Simulation summary

We ran GGA-PBEsol on rhombohedral RhAl$_3$ in R$\bar{3}$m and found that its cell volume per atom is 15.1 A^3/atom. We ran GGA-PBEsol on AuCuSn8 in C222 (+1% uniaxial strain along [100]) and found that its cell volume per atom is 24.2 A^3/atom. We ran r²SCAN on ZrS2 in Pca21 (-1.5% uniaxial strain along [100]) and found that its cell volume per atom is 20.1 A^3/atom. We ran GGA-PBE on Ca4SnPbO8 in P2/m (-2% biaxial strain in the (100) plane) and found that its cell volume per atom is 13.5 A^3/atom.